Crystal & Symmetry & System & observed & Theory & Result \\
\hline
Zr$_2$Co$_{21}$B$_6$ (zirconium cobalt boride) & Fm-3m & - & a = 10.597 Å (Cr23C6 type (tau)) & DFT (PBE) & a-axis lattice constant 10.56 Å \\
ScInAl$_2$O$_6$ (scandium indium aluminum oxide) & Cm & - & - & DFT (PBEsol) & a-axis lattice constant 12.73 Å; length of lattice vector b 3.144 Å; c-axis lattice parameter 5.886 Å; mass per unit volume 4.457 g/cm^3; average nearest-neighbor distance ⟨d$_{NN}$⟩ 1.836 Å; lattice parameter β (conventional cell) 101.7 degrees \\
KFeSe$_2$ (potassium iron selenide) & C2/c & - & - & DFT (PBEsol) & a-axis lattice constant 7.114 Å; length of lattice vector b 11.52 Å; c-axis lattice parameter 5.422 Å; mass per unit volume 4.097 g/cm^3; average nearest-neighbor distance ⟨d$_{NN}$⟩ 2.565 Å; lattice parameter β (conventional cell) 112.7 degrees \\
V$_2$RhCo$_3$ intermetallic & P6$_3$/mmc & - & - & DFT (PBE) & a-axis lattice constant 4.653 Å; c-axis lattice parameter 7.881 Å \\
SnO (tin oxide) & Pmn2$_1$ & - & SnO (cubic or tetragonal): density 6.446 g/cm³ & rev-vdW-DF2 & a-axis lattice constant 3.365 Å; length of lattice vector b 5.861 Å; c-axis lattice parameter 3.859 Å; mass per unit volume 5.877 g/cm^3; average nearest-neighbor distance ⟨d$_{NN}$⟩ 2.149 Å \\
B20 CoSi & P213 & at 2 GPa & CoSi (B20, P213) at ambient pressure: density 6.5 g/cm³; CoSi (FeSi type (B20), P213) at ambient pressure: a = 4.447 Å (X-ray diffraction) & DFT (r2SCAN) & a-axis lattice constant 4.371 Å; mass per unit volume 6.919 g/cm^3; average nearest-neighbor distance ⟨d$_{NN}$⟩ 2.289 Å; distance from cobalt to the closest atom in its first coordination shell 2.289 Å; maximum first-shell Co–neighbour separation r$_{max}$ 2.690 Å; dilatation ΔV/V -0.792 % \\
W$_2$MoSi$_6$ (tungsten molybdenum silicide) & C2/m & uniaxial strain ε = -1.2% along [001] & - & DFT (PBE) & a-axis lattice constant 8.500 Å; length of lattice vector b 3.237 Å; c-axis lattice parameter 9.561 Å; mass per unit volume 8.608 g/cm^3; average nearest-neighbor distance ⟨d$_{NN}$⟩ 2.609 Å; distance from tungsten to the closest atom in its first coordination shell 2.618 Å \\
CoNiAl & I4mm & +1.5% uniaxial strain along [110] & - & DFT (PBE) & a-axis lattice constant 2.869 Å; c-axis lattice parameter 8.519 Å; mass per unit volume 6.850 g/cm^3; average nearest-neighbor distance ⟨d$_{NN}$⟩ 2.461 Å; distance from aluminum to the closest atom in its first coordination shell 2.459 Å; maximum first-shell Al–neighbour separation r$_{max}$ 2.480 Å \\